Compound, Space group, Functional, Modulus of rigidity (Hill average) [GPa], Aggregate Young's modulus Y (VRH) [GPa], C11 [GPa], C12 [GPa], C13 [GPa], C33 [GPa]
Cu8Ag, "R-3, rhombohedral", EAM (force field), 44.31, 120.5, 218.3, 112.9, 95.79, 238.8